SiO2 (P6222)
functional: Tersoff (force field)
relative energy E_rel (reference: C2221 structure): -11.06 meV per atom